formula  space group  system  theory  remark  result
CdMnCl4  C2/m  sheet, 1 layer  hybrid DFT (HSE06)  -  ionisation energy 7.92 eV
kesterite CZTS  -  Cl_S, Cl doping level: 25%  PBE+D3  -  calculated largest gap near EF 1.330 eV; calculated ε(lowest unoccupied) − ε(highest occupied) 0.000 eV
α-cristobalite silica  P41212  V_Si^0, supercell of 24 atoms, under oxygen-rich conditions  MACE-MPA-0 (machine-learned potential)  -  E_f 7.04 eV
intermetallic Au2InGa2  P63/mmc  V_Ga^0, 30-site supercell  DFT (r2SCAN)  -  average outward displacement of the defect's nearest neighbors 0.050 Å; largest atomic shift in the host crystal 0.113 Å
manganese aluminum boride MAB phase(100) surface  -  slab thickness = 10.1 Å  DFT (PBE)  -  density of states within about 0.2 eV of the Fermi energy 0.507 states/eV per atom; spin polarisation near the Fermi level 17.55 %; largest atomic spin magnetic moment 2.584 Bohr magnetons
MoTiSe2Te2  P3m1  Te_Ti^0, 24-atom supercell, referenced to the pure elements  r2SCAN+rVV10  doubtful: it includes the strain energy of another functional's geometry  E_f 4.20 eV
cobalt copper silicide (CoCuSi2)  Pmc21  (010) surface plane, slab thickness = 11.3 Å  DFT (r2SCAN)  -  work function 3.97 eV
Ni2GeSi  P21/m  -  DFT (PBEsol)  -  cell volume per atom 12.5 Å3/atom
SnGe3O8  Immm  -  DFT (PBEsol)  -  formation enthalpy -1.73 eV/atom
CoPdSi2  P21  -  DFT (PBEsol)  -  density of states within about 0.2 eV of the Fermi energy 0.439 states/eV per atom
CoNiGeSi3  -  (11-20) slab, ~8 Å thick, outermost Co replaced by Pt  DFT (r2SCAN)  -  work function 4.83 eV
SnSiO4(010) surface  Cmmm  slab thickness = 9.8 Å  DFT (PBEsol)  -  electron affinity (EA) 5.78 eV